Simulation summary

Mn substituting for Al at the Σ5 (210)[001] symmetric tilt grain boundary in CsCl-type RuAl, 2.51 solute atoms per nm² | PBEsol + Landauer transport (remark: the same calculation in r2SCAN missed its lab check on pure metals' clean boundaries; what a magnetic solute adds depends strongly on the functional; may not be converged) | specific resistance, ↑ spin channel only: 3.76 fΩ m² | specific resistance of the spin-down channel: 3.80 fΩ m²